Relaxed structures from a DFT study of these cases:
- an N vacancy with added 2 F near the interface of SiO2 on GaN(1-100)
- an N vacancy near the interface of SiO2 on GaN(1-100)

They can include metastable forms and reference structures, such as a clean host or a free molecule. Learned potentials proposed many of the starting structures, and made any amorphous part.

A periodic cell (F2Ga80H4N79O70Si35, charge +3), relaxed in r2SCAN:
270
Lattice="12.7344 0 0 0 10.3688 0 -0.7418 0.9081 25.2844" pbc="T T T"
N 10.901 4.694 0.419
Ga 10.917 2.72 0.58
N 4.585 4.845 0.623
Ga 10.953 7.931 0.646
Ga 1.401 8.036 0.612
N 10.869 9.876 0.644
N 1.479 10.022 0.602
Ga 1.411 2.79 0.667
N 7.719 4.602 0.706
N 1.404 4.741 0.659
Ga 4.598 2.886 0.785
Ga 7.742 8.018 0.751
Ga 4.544 8.072 0.813
N 4.632 10.015 0.829
Ga 7.742 2.693 0.929
N 7.708 9.97 0.905
Ga 12.536 0.23 1.482
Ga 9.35 5.34 1.534
Ga 12.491 5.411 1.458
N 12.521 2.179 1.567
Ga 6.176 5.413 1.647
Ga 2.973 5.472 1.582
N 9.356 7.294 1.621
N 12.557 7.363 1.592
Ga 9.37 0.205 1.709
Ga 2.993 0.283 1.684
N 9.415 2.144 1.721
N 2.992 2.231 1.673
N 2.926 7.414 1.681
N 6.169 7.364 1.685
Ga 6.153 0.268 1.829
N 6.124 2.2 1.823
N 12.509 4.777 3.343
Ga 12.515 2.816 3.401
N 2.972 4.804 3.428
N 9.351 4.766 3.417
Ga 12.535 8.002 3.415
N 12.532 9.964 3.369
Ga 9.373 2.815 3.512
Ga 2.966 2.852 3.489
N 6.153 4.795 3.493
Ga 2.936 8.022 3.498
Ga 6.153 8 3.525
Ga 9.353 7.969 3.466
N 9.354 9.92 3.519
N 2.969 9.977 3.497
Ga 6.151 2.849 3.599
N 6.152 9.943 3.607
Ga 1.352 5.42 4.327
Ga 10.952 5.407 4.333
Ga 1.355 0.246 4.359
Ga 4.539 0.247 4.444
Ga 7.774 0.226 4.44
Ga 10.971 0.218 4.366
N 1.359 2.199 4.373
N 4.54 2.196 4.448
N 7.777 2.179 4.439
N 10.966 2.172 4.403
Ga 4.545 5.434 4.389
Ga 7.771 5.411 4.379
N 1.354 7.371 4.408
N 4.541 7.38 4.412
N 7.763 7.356 4.403
N 10.959 7.357 4.376
Ga 1.357 2.831 6.207
Ga 10.937 2.824 6.226
N 1.358 4.784 6.185
N 4.553 4.788 6.23
N 7.756 4.776 6.224
N 10.934 4.777 6.192
Ga 1.363 8.012 6.234
Ga 4.54 8.013 6.248
Ga 7.748 8.003 6.24
Ga 10.95 8.001 6.218
N 1.364 9.967 6.206
N 10.946 9.954 6.213
Ga 4.547 2.838 6.264
Ga 7.761 2.825 6.263
N 4.542 9.96 6.265
N 7.752 9.952 6.266
N 2.945 2.189 7.14
Ga 2.945 5.422 7.122
Ga 6.158 5.417 7.138
Ga 9.352 5.407 7.137
Ga 12.515 5.417 7.133
N 6.14 7.368 7.144
N 9.356 7.359 7.126
Ga -0.21 10.6 7.139
Ga 2.943 10.608 7.142
Ga 6.145 10.604 7.146
Ga 9.358 10.6 7.139
N 6.156 2.187 7.155
N 9.353 2.183 7.173
N 12.515 2.184 7.152
N -0.205 7.369 7.19
N 2.948 7.374 7.175
Ga 9.338 8.003 8.942
Ga -0.233 2.83 8.976
Ga 2.956 2.831 8.962
Ga 6.157 2.831 8.985
Ga 9.33 2.823 9.011
N -0.227 4.786 8.987
N 2.946 4.785 8.96
N 6.157 4.781 8.98
N 9.343 4.771 8.984
Ga -0.189 8.007 9.033
Ga 2.963 8.016 9.012
Ga 6.127 8.005 8.979
N -0.215 9.954 8.98
N 2.95 9.961 8.978
N 6.132 9.954 8.972
N 9.34 9.957 8.973
N 7.743 7.343 9.828
N 1.362 2.168 9.859
N 4.557 2.176 9.864
N 7.732 2.196 9.942
N 10.925 2.187 9.938
Ga 1.369 5.434 9.894
Ga 4.548 5.427 9.866
Ga 7.755 5.389 9.921
Ga 10.916 5.391 9.931
N 10.931 7.348 9.906
Ga 1.371 10.584 9.9
Ga 4.543 10.592 9.892
Ga 7.726 10.614 9.86
Ga 10.932 10.606 9.878
N 1.409 7.386 10.043
N 4.538 7.379 9.957
Ga 7.709 8.015 11.612
Ga 1.377 2.814 11.65
Ga 4.557 2.835 11.67
N 1.369 4.795 11.709
N 4.543 4.79 11.671
Ga 10.773 8.05 11.657
N 1.381 9.935 11.739
N 4.516 9.945 11.719
N 10.921 9.944 11.704
N 7.698 9.959 11.656
Ga 7.698 2.813 11.808
Ga 10.919 2.789 11.785
N 7.77 4.751 11.777
N 10.886 4.761 11.792
Ga 4.57 8.008 11.821
Ga 1.577 8.05 11.897
N 2.957 2.211 12.537
F -0.216 7.169 12.469
N -0.178 2.102 12.647
Ga 6.134 5.357 12.641
N 6.21 7.311 12.591
N 9.265 7.368 12.582
Ga 9.284 10.563 12.6
N 6.088 2.127 12.729
N 9.317 2.12 12.654
Ga -0.222 5.14 12.698
Ga 2.984 5.391 12.674
Ga -0.224 10.493 12.689
Ga 6.124 10.539 12.669
Ga 2.966 10.624 12.703
Ga 9.312 5.395 12.811
N 3.045 7.364 13.079
H 9.337 2.398 13.64
O -0.172 9.365 14.107
Si 2.913 2.851 14.196
O 2.879 4.44 14.18
O 5.976 4.411 14.174
Si 6.319 7.936 14.248
Si 9.172 8.087 14.208
O 6.077 9.514 14.175
O 9.161 9.686 14.157
H 2.875 10.214 14.181
Si 0.045 2.697 14.301
O -0.176 4.294 14.276
Si 5.782 2.836 14.351
O 9.434 5.044 14.58
O 1.534 2.252 14.793
O 4.297 2.332 14.83
O 7.779 7.529 14.844
O 10.586 7.588 14.773
O 5.124 7.067 14.914
Si 3.561 7.524 14.921
O 11.692 1.878 15.159
Si 11.765 8.599 15.268
O 6.742 2.201 15.442
O 3.689 8.979 15.674
O 2.716 6.538 15.87
O -0.028 7.597 16.091
Si 9.395 4.784 16.179
F 11.021 9.602 16.215
O 10.453 3.635 16.564
O 7.946 4.204 16.57
Si 11.421 2.387 16.689
Si 7.319 2.758 16.854
O 8.319 1.553 17.175
O 9.705 5.975 17.235
O 0.113 2.835 17.289
Si 3.87 9.245 17.306
Si 2.74 6.489 17.523
O 10.846 1.238 17.64
O 2.74 10.366 17.602
Si 0.062 7.704 17.713
O 0.336 9.284 17.915
O 3.618 7.779 17.952
O 6.298 2.994 18.061
O 3.413 5.16 18.136
O 1.248 6.681 18.113
O 5.235 9.711 18.061
Si 9.371 1.114 18.284
O 11.46 7.357 18.514
Si 1.484 10.157 18.608
Si 10.086 6.537 18.711
O 9.084 9.99 18.744
Si 0.442 2.666 18.87
O 0.944 1.171 19.174
O 1.575 3.705 19.239
O 8.868 7.469 19.206
O 4.087 2.813 19.269
Si 3.109 4.092 19.333
O 9.312 2.181 19.505
Si 5.678 2.612 19.495
O 11.872 3.013 19.733
Si 5.65 9.913 19.651
Si 8.575 8.919 19.831
O 1.975 9.21 19.785
O 6.029 1.094 19.866
O 10.367 5.505 19.947
O 6.974 9.064 20.054
Si 10.599 2.381 20.479
O 6.254 3.51 20.724
O 4.418 9.585 20.672
O 3.308 4.683 20.813
O 3.314 7.255 20.863
Si 3.007 8.821 20.924
O 11.021 0.905 20.964
O 9.467 9.124 21.19
O 8.17 5.27 21.25
O 5.559 5.981 21.268
Si 9.766 5.018 21.371
Si 3.951 5.954 21.511
O 10.125 3.452 21.589
Si 6.66 4.823 21.561
O -0.636 8.94 21.787
Si 10.772 9.899 21.771
O 2.118 9.087 22.245
O 10.372 5.751 22.726
Si 0.61 9.239 22.809
O 3.536 5.849 23.092
O 0.336 10.825 23.133
O 6.609 4.689 23.201
O 10.558 10.402 23.298
O 2.65 0.898 23.843
O 8.23 10.994 23.83
O 5.449 11.053 23.893
O 8.275 6.604 23.956
Si 9.886 6.456 24.096
O 5.663 6.899 24.193
O 0.546 8.374 24.181
Si 9.77 1.008 24.268
Si 1.111 1.276 24.252
Si 6.894 5.865 24.257
O 10.1 2.575 24.369
O 0.79 2.836 24.36
Si 4.061 6.657 24.366
O 10.447 7.919 24.376
Si 6.883 1.155 24.53
Si 4.052 1.299 24.491
O 4.126 2.894 24.544
O 3.479 8.129 24.533
H 7.148 8.708 24.502
O 7.011 2.727 24.654
H 0.693 5.991 24.977

A periodic cell (F2Ga80H4N79O70Si35, net moment 1 μB), relaxed in r2SCAN:
270
Lattice="12.7344 0 0 0 10.3688 0 -0.7418 0.9081 25.2844" pbc="T T T"
N 10.895 4.706 0.414
Ga 10.911 2.732 0.588
N 4.572 4.846 0.623
Ga 10.934 7.937 0.648
Ga 1.395 8.041 0.622
N 10.862 9.888 0.636
N 1.476 10.03 0.596
Ga 1.408 2.795 0.67
N 7.712 4.608 0.7
N 1.397 4.748 0.66
Ga 7.747 8.017 0.675
Ga 4.6 2.889 0.792
Ga 4.555 8.072 0.811
N 4.632 10.023 0.818
Ga 7.741 2.697 0.935
N 7.709 9.986 0.889
Ga 12.528 0.237 1.484
Ga 9.338 5.361 1.54
Ga 12.483 5.422 1.464
N 12.518 2.187 1.564
Ga 6.172 5.429 1.646
Ga 2.967 5.48 1.588
N 9.343 7.308 1.618
N 12.546 7.372 1.587
Ga 9.357 0.21 1.71
Ga 2.995 0.286 1.683
N 2.987 2.235 1.669
N 9.413 2.154 1.719
N 2.925 7.421 1.674
N 6.17 7.372 1.671
Ga 6.16 0.268 1.824
N 6.119 2.206 1.82
N 12.504 4.779 3.34
Ga 12.513 2.818 3.403
N 2.969 4.806 3.425
N 9.346 4.768 3.411
Ga 12.529 8.002 3.416
N 12.53 9.966 3.362
Ga 9.374 2.817 3.512
Ga 2.968 2.852 3.49
N 6.151 4.797 3.483
Ga 2.942 8.022 3.496
Ga 6.163 7.997 3.505
Ga 9.349 7.966 3.451
N 9.353 9.923 3.511
N 2.969 9.979 3.488
Ga 6.152 2.849 3.594
N 6.153 9.945 3.594
Ga 1.35 5.423 4.328
Ga 10.944 5.412 4.333
Ga 1.354 0.244 4.355
Ga 4.544 0.245 4.439
Ga 7.772 0.222 4.437
Ga 10.964 0.217 4.364
N 1.359 2.199 4.366
N 4.539 2.198 4.442
N 7.776 2.18 4.435
N 10.964 2.172 4.399
Ga 4.546 5.438 4.387
Ga 7.766 5.415 4.378
N 1.354 7.373 4.398
N 4.546 7.382 4.401
N 7.762 7.358 4.404
N 10.953 7.36 4.372
Ga 1.361 2.828 6.204
Ga 10.939 2.818 6.223
N 1.359 4.782 6.18
N 4.555 4.785 6.223
N 7.753 4.773 6.218
N 10.932 4.772 6.186
Ga 1.367 8.007 6.232
Ga 4.55 8.011 6.236
Ga 7.749 8 6.236
Ga 10.948 7.997 6.21
N 1.367 9.964 6.195
N 10.945 9.951 6.205
Ga 4.55 2.834 6.258
Ga 7.761 2.821 6.257
N 4.547 9.96 6.251
N 7.753 9.95 6.258
N 2.948 2.187 7.131
N 12.517 2.179 7.141
Ga 2.948 5.423 7.121
Ga 6.156 5.415 7.138
Ga 9.349 5.404 7.132
Ga 12.512 5.415 7.13
N 6.142 7.366 7.147
N 9.355 7.355 7.125
Ga -0.21 10.593 7.132
Ga 2.95 10.603 7.136
Ga 6.146 10.597 7.144
Ga 9.357 10.591 7.133
N 6.158 2.184 7.152
N 9.353 2.177 7.167
N -0.211 7.365 7.17
N 2.962 7.373 7.157
Ga 9.342 7.993 8.944
Ga -0.229 2.821 8.965
Ga 2.959 2.828 8.954
Ga 6.155 2.826 8.98
Ga 9.331 2.813 9.004
N -0.231 4.775 8.976
N 2.95 4.78 8.955
N 6.154 4.778 8.979
N 9.336 4.762 8.975
Ga -0.182 7.997 9.02
Ga 2.966 8.014 9.004
Ga 6.126 8.002 8.983
N -0.21 9.946 8.962
N 9.338 9.947 8.964
N 2.961 9.96 8.959
N 6.135 9.951 8.965
N 1.364 2.168 9.842
N 7.745 7.338 9.836
N 4.559 2.173 9.862
N 7.733 2.19 9.939
N 10.925 2.166 9.917
Ga 1.367 5.445 9.888
Ga 4.544 5.43 9.871
Ga 7.752 5.384 9.917
Ga 10.913 5.376 9.923
N 10.931 7.334 9.902
Ga 1.381 10.575 9.889
Ga 4.544 10.582 9.895
Ga 7.725 10.605 9.854
Ga 10.937 10.585 9.861
N 1.411 7.382 9.969
N 4.542 7.381 9.97
Ga 1.38 2.813 11.634
Ga 7.712 8.011 11.62
Ga 4.547 2.841 11.661
N 1.36 4.794 11.704
N 4.535 4.794 11.677
Ga 10.789 8.019 11.671
N 4.529 9.948 11.715
N 10.923 9.926 11.684
N 1.411 9.964 11.708
N 7.7 9.955 11.652
Ga 7.697 2.81 11.8
Ga 10.916 2.768 11.76
N 7.763 4.748 11.775
N 10.862 4.712 11.767
Ga 4.574 8.011 11.848
Ga 1.491 8.026 11.951
N 2.957 2.218 12.53
N -0.183 2.086 12.628
N 9.314 2.105 12.641
Ga 6.127 5.361 12.639
N 6.229 7.31 12.617
N 9.254 7.375 12.602
Ga -0.202 10.471 12.638
Ga 9.295 10.549 12.575
N 6.087 2.127 12.726
Ga -0.244 5.151 12.687
Ga 2.969 5.432 12.687
Ga 6.121 10.534 12.659
Ga 2.965 10.608 12.713
Ga 9.317 5.399 12.789
F 12.055 7.007 12.758
N 3.196 7.36 13.158
H 9.344 2.381 13.625
O -0.239 9.416 14.115
Si 2.904 2.854 14.174
O 2.861 4.442 14.177
O 5.986 4.41 14.178
Si 9.178 8.102 14.219
O 6.1 9.519 14.18
O 9.188 9.702 14.153
H 2.872 10.246 14.182
Si 0.039 2.683 14.27
Si 5.774 2.836 14.335
O -0.208 4.271 14.258
Si 6.35 7.941 14.267
O 9.399 5.05 14.574
O 1.526 2.256 14.785
O 4.29 2.351 14.83
Si 3.651 7.505 14.935
O 7.803 7.557 14.885
O 10.538 7.61 14.892
O 5.222 7.066 15.018
O 11.695 1.875 15.161
Si 11.752 8.621 15.277
O 6.729 2.194 15.437
O 3.743 8.955 15.715
O 2.792 6.527 15.898
O 0.003 7.624 16.07
Si 9.368 4.791 16.165
F 11.066 9.617 16.283
O 10.424 3.639 16.55
O 7.924 4.205 16.582
Si 11.418 2.413 16.669
Si 7.307 2.751 16.84
O 8.326 1.561 17.168
O 9.678 5.963 17.246
O 0.095 2.896 17.285
Si 3.89 9.233 17.323
Si 2.77 6.491 17.536
O 10.859 1.274 17.648
O 2.766 10.368 17.612
Si 0.085 7.692 17.689
O 0.369 9.259 17.948
O 3.609 7.789 18.012
O 6.286 2.954 18.057
O 1.26 6.656 18.094
O 5.249 9.7 18.101
O 3.441 5.167 18.173
Si 9.381 1.139 18.279
O 11.478 7.333 18.481
Si 1.506 10.165 18.609
Si 10.093 6.54 18.699
O 9.094 10.019 18.753
Si 0.433 2.686 18.854
O 0.931 1.187 19.126
O 1.579 3.709 19.236
O 8.893 7.498 19.197
O 4.082 2.805 19.284
Si 3.112 4.091 19.35
O 9.314 2.208 19.499
Si 5.675 2.603 19.5
O 11.88 3.032 19.743
Si 5.658 9.902 19.687
Si 8.6 8.939 19.837
O 2.002 9.281 19.826
O 6.015 1.091 19.904
O 10.368 5.523 19.949
O 7 9.074 20.074
Si 10.599 2.401 20.479
O 6.259 3.525 20.703
O 4.447 9.547 20.721
O 3.297 4.667 20.836
O 3.284 7.241 20.849
O 11.02 0.922 20.951
Si 3.01 8.816 20.953
O 8.161 5.288 21.225
O 9.49 9.14 21.192
O 5.536 5.981 21.256
Si 9.758 5.041 21.374
Si 3.929 5.954 21.523
O 10.116 3.472 21.583
Si 6.652 4.836 21.555
O -0.624 8.962 21.784
Si 10.788 9.923 21.783
O 2.125 9.059 22.273
O 10.371 5.771 22.719
Si 0.615 9.243 22.828
O 3.496 5.858 23.092
O 0.352 10.837 23.121
O 6.608 4.681 23.179
O 10.567 10.44 23.295
O 2.652 0.91 23.833
O 8.235 11.039 23.81
O 8.265 6.565 23.926
O 5.448 11.086 23.878
Si 9.872 6.467 24.103
O 5.638 6.856 24.164
O 0.518 8.386 24.191
Si 9.767 1.035 24.273
Si 1.114 1.283 24.256
Si 6.88 5.85 24.255
O 10.109 2.6 24.364
O 0.788 2.844 24.354
Si 4.043 6.653 24.373
O 10.408 7.938 24.36
Si 6.886 1.175 24.53
Si 4.052 1.316 24.492
O 4.102 2.912 24.535
O 3.477 8.13 24.529
H 7.084 8.736 24.453
O 6.999 2.747 24.651
H 0.684 6.005 24.981

A periodic cell (F2Ga80H4N79O70Si35, net moment 1 μB), relaxed in r2SCAN:
270
Lattice="12.7344 0 0 0 10.3688 0 -0.7418 0.9081 25.2844" pbc="T T T"
N 10.866 4.697 0.41
Ga 10.895 2.726 0.576
N 1.377 4.75 0.649
N 4.546 4.865 0.59
Ga 10.917 7.927 0.616
Ga 1.378 8.043 0.641
N 10.845 9.883 0.62
N 1.467 10.028 0.595
Ga 1.393 2.795 0.652
N 7.678 4.622 0.682
Ga 7.729 8.031 0.652
Ga 4.581 2.905 0.771
Ga 4.538 8.09 0.806
N 4.614 10.039 0.805
Ga 7.724 2.711 0.92
N 7.691 10.003 0.868
Ga 12.512 0.238 1.472
Ga 9.31 5.369 1.526
Ga 12.463 5.423 1.453
N 12.505 2.188 1.552
Ga 6.144 5.445 1.627
Ga 2.95 5.487 1.576
N 9.322 7.316 1.595
N 12.52 7.373 1.579
Ga 9.34 0.215 1.693
Ga 2.983 0.3 1.678
N 2.973 2.249 1.658
N 9.394 2.159 1.704
N 2.916 7.427 1.674
N 6.154 7.389 1.654
Ga 6.144 0.284 1.808
N 6.101 2.222 1.802
N 12.496 4.789 3.332
Ga 12.506 2.828 3.391
N 2.964 4.819 3.416
N 9.332 4.78 3.397
Ga 9.333 7.977 3.428
Ga 12.514 8.012 3.405
N 12.522 9.977 3.352
Ga 9.363 2.829 3.497
Ga 2.962 2.865 3.48
N 6.139 4.813 3.467
Ga 2.939 8.036 3.493
Ga 6.154 8.013 3.489
N 9.341 9.935 3.496
N 2.967 9.993 3.482
Ga 6.142 2.866 3.578
N 6.145 9.961 3.579
Ga 10.953 0.233 4.345
Ga 1.35 0.258 4.344
Ga 1.344 5.437 4.318
Ga 10.932 5.425 4.319
N 10.934 7.373 4.348
Ga 7.762 0.239 4.425
Ga 4.543 0.261 4.434
N 1.353 2.213 4.356
N 4.534 2.214 4.434
N 7.765 2.197 4.424
N 10.954 2.188 4.384
Ga 7.754 5.431 4.368
Ga 4.541 5.453 4.382
N 1.347 7.388 4.383
N 4.545 7.398 4.397
N 7.749 7.374 4.389
Ga 1.366 2.848 6.193
Ga 7.759 2.841 6.248
Ga 10.936 2.84 6.208
N 1.365 4.802 6.173
N 4.562 4.804 6.219
N 7.752 4.793 6.211
N 10.928 4.793 6.174
Ga 1.372 8.026 6.214
Ga 4.561 8.029 6.234
Ga 7.739 8.02 6.221
Ga 10.932 8.019 6.178
N 1.374 9.983 6.185
N 4.559 9.979 6.248
N 7.751 9.971 6.248
N 10.94 9.974 6.186
Ga 4.557 2.852 6.251
N 2.954 2.207 7.122
N 12.518 2.206 7.124
Ga 2.957 5.441 7.118
Ga 6.161 5.436 7.144
Ga 9.348 5.426 7.126
Ga 12.512 5.437 7.113
N 2.97 7.392 7.143
N 9.342 7.377 7.102
N 12.51 7.385 7.115
Ga 2.961 10.622 7.129
Ga 9.354 10.619 7.12
Ga 12.525 10.622 7.103
N 6.162 2.204 7.154
N 9.353 2.204 7.159
N 6.148 7.388 7.164
Ga 6.153 10.616 7.154
Ga 2.982 2.85 8.945
Ga -0.217 2.854 8.948
Ga -0.206 8.035 8.942
Ga 9.328 8.026 8.912
N -0.206 9.985 8.931
Ga 6.169 2.847 8.986
Ga 9.337 2.846 8.998
N -0.223 4.803 8.965
N 2.971 4.803 8.955
N 6.173 4.801 8.987
N 9.349 4.793 8.977
Ga 2.995 8.03 8.987
Ga 6.142 8.021 9.014
N 2.986 9.98 8.954
N 6.16 9.972 8.98
N 9.347 9.982 8.952
N 1.379 2.2 9.821
N 1.376 7.4 9.847
N 10.916 7.372 9.83
Ga 10.949 10.639 9.835
N 4.574 2.187 9.862
N 7.749 2.215 9.947
N 10.938 2.218 9.91
Ga 7.769 5.413 9.93
Ga 10.93 5.418 9.921
Ga 1.378 5.463 9.874
Ga 4.562 5.45 9.891
N 7.771 7.37 9.874
Ga 1.392 10.61 9.852
Ga 4.565 10.592 9.913
Ga 7.749 10.627 9.875
N 4.559 7.402 10.002
Ga 1.418 2.846 11.615
Ga 10.8 8.086 11.574
N 10.953 9.976 11.649
Ga 4.569 2.856 11.664
N 1.404 4.834 11.705
N 4.577 4.807 11.693
Ga 1.621 8.033 11.727
Ga 7.799 8.032 11.675
N 1.421 9.958 11.658
N 4.576 9.952 11.738
N 7.764 9.98 11.686
Ga 7.727 2.841 11.808
Ga 10.958 2.823 11.756
N 7.806 4.782 11.791
N 10.922 4.788 11.797
Ga 4.635 8.01 11.928
F -0.359 7.195 12.256
N 2.975 2.2 12.513
N -0.141 2.093 12.583
N 9.357 2.155 12.643
Ga -0.168 10.479 12.602
Ga 9.356 10.597 12.599
N 6.115 2.147 12.725
Ga -0.167 5.2 12.722
Ga 6.167 5.387 12.67
Ga 3.026 5.494 12.728
N 6.343 7.331 12.691
N 9.4 7.415 12.663
Ga 6.165 10.55 12.682
Ga 2.982 10.583 12.709
Ga 9.353 5.427 12.819
N 3.454 7.302 13.323
H 9.389 2.441 13.624
O -0.15 9.408 14.071
Si 0.057 2.655 14.233
Si 2.904 2.844 14.153
O -0.254 4.231 14.248
O 2.811 4.423 14.152
O 5.994 4.419 14.199
O 6.221 9.555 14.213
O 9.425 9.765 14.191
H 2.879 10.202 14.177
Si 5.779 2.844 14.332
Si 6.518 7.983 14.34
Si 9.396 8.17 14.283
O 9.308 5.048 14.606
F 0.388 6.902 14.562
O 1.533 2.236 14.774
O 4.291 2.36 14.815
O 8.001 7.663 14.936
Si 3.868 7.45 15.037
O 10.739 7.652 15.011
Si 12.272 8.195 15.033
O 11.722 1.777 15.063
O 5.464 7.109 15.19
O 6.707 2.16 15.43
O 3.847 8.894 15.834
O 2.966 6.428 15.909
Si 9.286 4.666 16.172
O 10.263 3.407 16.408
O -0.032 8.462 16.541
Si 11.339 2.257 16.557
O 7.854 4.106 16.673
Si 7.239 2.634 16.878
O 8.201 1.383 17.174
O -0.073 2.847 17.267
O 9.705 5.78 17.272
O 10.778 1.007 17.404
Si 3.74 9.147 17.438
Si 2.668 6.38 17.501
O 2.489 10.184 17.55
O 1.076 6.439 17.819
Si 0.068 7.705 17.97
O 6.197 2.79 18.087
O 3.345 7.719 18.102
Si 9.357 0.967 18.182
O 3.334 5.075 18.177
O 5.006 9.617 18.36
O 11.384 7.257 18.528
Si 10.034 6.413 18.72
O 9.158 9.852 18.707
Si 0.303 2.605 18.821
Si 1.552 10.134 18.871
O 0.652 1.059 19.034
O 0.63 8.821 18.972
O 1.513 3.541 19.21
O 8.814 7.361 19.187
O 9.33 2.079 19.362
O 4.015 2.772 19.376
Si 3.012 4.028 19.373
Si 5.602 2.527 19.559
O 11.795 2.991 19.756
Si 8.602 8.825 19.814
Si 5.622 9.821 19.878
O 5.906 1.031 20.048
O 10.307 5.416 19.979
O 7.027 9.044 20.049
O 2.594 10.011 20.074
Si 10.513 2.315 20.447
O 6.215 3.496 20.709
O 3.113 4.72 20.818
O 3.176 7.313 20.77
O 10.95 0.85 20.941
Si 3.122 8.899 21.105
O 4.699 9.323 21.136
O 8.073 5.277 21.238
O 5.421 5.953 21.177
O 9.477 9.029 21.177
Si 9.657 4.951 21.389
O 9.938 3.356 21.539
Si 6.551 4.835 21.539
Si 3.812 6.008 21.453
O 12.063 8.905 21.814
Si 10.739 9.855 21.785
O 2.037 8.96 22.284
O 10.307 5.658 22.731
Si 0.553 9.195 22.861
O 3.437 5.941 23.041
O 0.318 10.797 23.137
O 6.488 4.707 23.164
O 10.519 10.401 23.287
O 2.634 0.893 23.809
O 8.212 11.059 23.79
O 8.228 6.54 23.9
O 5.429 11.11 23.865
Si 9.833 6.426 24.091
O 5.604 6.893 24.148
Si 1.096 1.264 24.247
Si 6.827 5.863 24.237
O 0.464 8.351 24.228
Si 9.748 1.031 24.258
O 10.111 2.592 24.349
O 0.773 2.826 24.341
Si 4.008 6.69 24.341
O 10.375 7.9 24.333
H 7.079 8.749 24.43
Si 6.867 1.199 24.512
Si 4.027 1.324 24.476
O 4.059 2.92 24.515
O 3.448 8.168 24.517
O 6.988 2.773 24.628
H 0.664 6.018 24.974
